At the transition-state theory on r2SCAN+rVV10 level, the reaction O-H* + O-SiMe2Cl* → (O)2SiMe2* + HCl (later ligand exchange; following O-H* + SiMe2Cl2 → O-SiMe2Cl* + HCl; the grafted Si is bonded to one O of the surface) on amorphous SiO2 with 4.1 OH/nm² (A = 1.45 nm² per surface cell) (remark: this method missed its lab check on barriers; one patch of a glass that a learned potential made) shows a log10 of the rate constant of crossing the barrier in s⁻¹ (100 °C) of -5.8, a log10 of the rate constant of crossing the barrier in s⁻¹ (200 °C) of -2.2, a log10 of the rate constant of crossing the barrier in s⁻¹ (300 °C) of 0.2 and a log10 of the rate constant of crossing the barrier in s⁻¹ (400 °C) of 1.9.